{"compound": "Au2HgSSe3Si", "space_group": "Cm, No. 8", "method": "DFT (PBEsol)", "remark": "without LO-TO splitting", "ω_max(Γ) [cm-1]": 492}
{"compound": "Mo2Ti", "space_group": "Fd-3m, No. 227", "method": "MACE-MPA-0 (machine-learned potential)", "softest optical mode frequency at q = 0 (negative if unstable) [cm-1]": 119.7}